First-principles data

r2SCAN meta-GGA run on Sr2MnTeO6 [P21/c] finished: shear modulus = 62 GPa, Young's modulus (Y) = 162 GPa
r²SCAN+U run on Mg2V4O9 [Cc] finished: shear modulus = 95 GPa, Young's modulus (Y) = 246 GPa
r2SCAN meta-GGA run on Mg2PN3 [Cc, #9] finished: shear modulus = 85 GPa, Young's modulus (Y) = 216 GPa
r²SCAN+rVV10 run on La5InTe4 [I4/m] finished: shear modulus = 28 GPa, Young's modulus (Y) = 73 GPa